Calculated properties

1. Ta3WMo2 (space group Amm2): DFT (PBEsol) density of states N(E) averaged over approximately E_F ± 0.4 eV 0.668 states/eV per atom
2. La5Sb3 (space group P63/mcm): r²SCAN+rVV10+SOC density of states N(E) averaged over approximately E_F ± 0.4 eV 0.934 states/eV per atom
3. NbWS4 (space group R3m), neutral S-on-W antisite defect (SW), supercell of 24 atoms: vdW-DF density of states N(E) averaged over approximately E_F ± 0.4 eV 0.527 states/eV per atom
4. YRu2Si2 (space group I4/mmm), Hf incorporated on the Y sublattice (HfY), 1-in-5 replacement: DFT (r2SCAN) density of states N(E) averaged over approximately E_F ± 0.4 eV 0.443 states/eV per atom
5. InAl3C3 (space group P-6m2): DFT (LDA) density of states N(E) averaged over approximately E_F ± 0.4 eV 0.257 states/eV per atom
6. SiSn (space group Pmma), Sb incorporated on the Sn sublattice (SbSn), 1-in-16 replacement: PW91 density of states N(E) averaged over approximately E_F ± 0.4 eV 0.166 states/eV per atom
7. Sr2Cu6P5 (space group I4/mmm), As incorporated on the P sublattice (AsP) (site 3 of 3), 20% As substitution: DFT (PBE) density of states N(E) averaged over approximately E_F ± 0.4 eV 0.280 states/eV per atom
8. AgNiIn4 (space group I422): DFT (PBEsol) density of states N(E) averaged over approximately E_F ± 0.4 eV 0.450 states/eV per atom
9. δ-Al3Ni2 (space group P-3m1), neutral Al monovacancy (VAl) (11-fold site), supercell of 30 atoms: DFT (PBE) density of states N(E) averaged over approximately E_F ± 0.4 eV 0.374 states/eV per atom
10. Ni2CuZn (space group Fm-3m), neutral Ni monovacancy (VNi), supercell of 32 atoms: BLYP density of states N(E) averaged over approximately E_F ± 0.4 eV 0.487 states/eV per atom
11. Hf3Ti2N5 (space group C2/m), P incorporated on the N sublattice (PN) (site 1 of 3), 1-in-15 replacement: DFT (r2SCAN) density of states N(E) averaged over approximately E_F ± 0.4 eV 0.380 states/eV per atom
12. MgSc4CdAl2 (space group R-3m): optB88-vdW density of states N(E) averaged over approximately E_F ± 0.4 eV 0.695 states/eV per atom
13. Ti3MoSe4Te3S (space group Pm): SCAN density of states N(E) averaged over approximately E_F ± 0.4 eV 0.538 states/eV per atom
14. HfTiN (space group Cmmm), neutral N vacancy (next to 2 Hf and 4 Ti), 24-atom cell: DFT (PBE) density of states N(E) averaged over approximately E_F ± 0.4 eV 0.584 states/eV per atom
15. CrMoN2 (space group P3m1), C incorporated on the N sublattice (CN) (site 1 of 4), 6.25% C substitution: vdW-DF (remark: doubtful) density of states N(E) averaged over approximately E_F ± 0.4 eV 0.596 states/eV per atom
16. HfTiN2 (space group P4/mmm): DFT (PBEsol) density of states N(E) averaged over approximately E_F ± 0.4 eV 0.388 states/eV per atom